Calculated properties

ReMoSe4 (P-6m2), at 3 GPa; PBE+D3(BJ); volume change -4.648 %
Sn2ZrBa3O9 (P4/mmm), at 6 GPa; PBEsol; volume change -3.506 %
Mo2WHfN4 (P3m1), at 2.5 GPa; r2SCAN; volume change -0.732 %
Zr3HfO8 (P4/mmm), at 1.5 GPa; r2SCAN; volume change -0.572 %
La2GaScO6 (P4/mmm), at 20 GPa; LDA; volume change -8.114 %
B2NP (P-6m2), at 4.5 GPa; PBE+D3(BJ); volume change -9.836 %
InZr2S3 (P-3m1), at 1 GPa; PBE; volume change -2.384 %
CdHgSe2 (P-4m2), at 2 GPa; LDA; volume change -3.144 %
Mo2LaLiO8 (I-4), at 4 GPa; PBEsol; volume change -5.090 %
Bi2Ag3SbS6 (P-3m1), at 1.5 GPa; PBE; volume change -2.266 %
Pb2HfRuO6 (P4/mmm), at 6 GPa; PBE; volume change -3.502 %
ZrSi4C3Ge2 (R3m), at 3 GPa; PBEsol; volume change -2.213 %
NbReTe4 (P3m1), at 1.5 GPa; rev-vdW-DF2; volume change -3.807 %
HgPbS2 (R3m), at 4.5 GPa; r²SCAN+D3(BJ); volume change -5.737 %
Co3NiSi4 (R3), at 3 GPa; PBEsol; volume change -1.238 %
beta-Si3N4 (P6_3/m), at 20 GPa; PBEsol; volume change -6.962 %